CoPdGe2 in P21 by PBE → mean bond length between the Co site and its 13 nearest neighbours 2.792 Å